Simulation summary

| crystal | system | method | remark | theoretical mean energy of the third-lowest impurity band in the gap (above the valence band edge) [eV] | theoretical bottom of the third-lowest impurity band in the gap (above the valence band edge) [eV] | theoretical top of the third-lowest impurity band in the gap (above the valence band edge) [eV] | filling of the third-lowest impurity band in the gap [%] | share on Se of the third-lowest impurity band in the gap [%] | share on Se's neighbors of the third-lowest impurity band in the gap [%] |
|---|---|---|---|---|---|---|---|---|---|
| β-Ga2O3 (C2/m) with Se on 5.56% of the O sites (3.2×10²¹ cm⁻³) | periodic array of neutral dopants, site beside 3 Ga (1 of them tetrahedral), at the undoped r2SCAN lattice, no spin-orbit coupling | TASK on r2SCAN geometries | not checked against measurements; the valence band edge is ill-defined | 1.09 | 0.92 | 1.35 | 100 | 40 | 8 |